Calculated properties

monoclinic InScO3 [C2/m, No. 12], biaxially strained by +1% in the (010) plane by PET-OMAD-S (machine-learned potential) -> volume 12.7 Å³/atom
tetragonal HfTiO4 [I-4m2, No. 119], biaxially strained by +1.2% in the (001) plane by PET-MAD-S 1.6 (machine-learned potential) -> volume 12.8 Å³/atom
Ba2ZrTiO6 [P4/mmm], +2% biaxial strain in the (110) plane by DFT (r2SCAN) -> volume 14.2 Å³/atom
rhombohedral LaYTi2O6 [R32, No. 155], under 8 GPa by MACE-MPA-0 (machine-learned potential) -> volume 11.7 Å³/atom
trigonal TiTaAl2 [P3m1, No. 156], biaxially strained by -1.2% in the (0001) plane by EAM (force field) (remark: doubtful: it relaxed to a cell whose proportions differ from the given one's by over 8%) -> volume 17.2 Å³/atom
tetragonal ThOs2Si2 [I4/mmm, No. 139], uniaxial strain ε = +1.5% along [001] by DFT (r2SCAN) -> volume 17.5 Å³/atom
Al2YScO6 [P3m1] by MACE-MPA-0 (machine-learned potential) -> volume 10.9 Å³/atom
CuSnO3 [R-3] by MACE-MPA-0 (machine-learned potential) (remark: not the ground state) -> volume 11.7 Å³/atom